Simulation summary

Crystal	System	Method	Remark	Log10 of the uptake rate on W(110) over that on HfO2 (250 °C)
clean W(110) compared with amorphous HfO2 with an OH density of 6.7 nm⁻²	initial uptake of MoO2Cl2 after the inhibitor butanal (100 Pa; a full layer wherever it stays), gas-phase precursor at a pressure of 10 Pa	transition-state theory on optB88-vdW//r2SCAN+rVV10 (no better than guessing on published processes)	r2SCAN+rVV10 missed its lab check on sticking probabilities; first steps on ideal surfaces, not a film's selectivity; one patch of a glass that a learned potential made; this approach missed its lab check on selectivity; uptake on HfO2 is rough; uptake on W(110) may be too high	-0.6